Simulation summary

chalcopyrite MgSiAs<sub>2</sub> (space group I-42d) | r2SCANh | volume 23.2 Å³ per atom
orthorhombic zirconium niobium antimonide (ZrNbSb) (space group Pnma) | r2SCAN | ratio of the second-greatest to the greatest of the three principal plasma energies 0.96 | share of sunlight that a flat surface absorbs 45 % | transmittance of daylight through a film 200 nm thick 0.00 % | plasmonic quality −ε1/ε2 at 555 nm 0.00 | reflectance at 555 nm 52 % | contrast of the reflectance between polarisations at 555 nm 2 points
Pr12MgNi6 (space group Im-3) | r2SCAN | formation energy -0.18 eV per atom
monoclinic CdAg<sub>2</sub>SiTe<sub>2</sub>Se<sub>2</sub> (space group C2) | HSE06 | theoretical band gap 1.33 eV
hexagonal MoCo<sub>3</sub> intermetallic (space group P-6m2), (11-20)-oriented surface | r2SCAN | work function 4.15 eV
triclinic BaSi<sub>7</sub>P<sub>10</sub> (space group P1) | HSE06 with spin-orbit coupling | density-of-states mass of the n side's electrons 0.59 mₑ | theoretical excess of its least direct gap over that gap 0.11 eV
wurtzite ZnS (space group P6<sub>3</sub>mc) | full matrix elements in PBEsol, on HSE06's bands | electron mobility from full matrix elements 440 cm²/(V s)
tetragonal Y<sub>2</sub>BC<sub>2</sub> (space group I4/mmm) | r2SCAN | volume 14.5 Å³ per atom
Sb(TeO3)Cl (space group Pnma) | r2SCAN+rVV10 | bulk modulus 35 GPa
orthorhombic Cd<sub>2</sub>HgSe<sub>2</sub>S (space group Cmc2<sub>1</sub>) | r2SCAN's bands fitted to HSE06's (with spin-orbit coupling) | band gap of the bands used, in HSE06 with spin-orbit coupling 1.17 eV
Nd(OH)2F (space group P21/m) | r2SCAN+rVV10 (remark: 4f levels left out) | theoretical band gap 5.10 eV
orthorhombic barium yttrium telluride (BaY<sub>2</sub>Te<sub>4</sub>) (space group Pnma) | r2SCAN | bulk modulus 42 GPa
tetragonal potassium indium selenide (KInSe<sub>2</sub>) (space group I-42d), (101)-oriented surface | r2SCAN+rVV10 | surface energy 0.43 J/m²
rhombohedral lanthanum yttrium oxide (La<sub>3</sub>YO<sub>6</sub>) (space group R-3) | r2SCAN with independent particles and HSE06's gap, at 589 nm | birefringence at 589 nm, if that lies below the direct gap 0.009 | refractive index at 589 nm, if that lies below the direct gap 1.96
trigonal WTeS (space group P-3m1) | r2SCAN+D4 | bulk modulus 47 GPa
monoclinic strontium cobalt ruthenium oxide (SrCoRuO<sub>5</sub>) (space group C2/c) | HSE06 | theoretical band gap 1.60 eV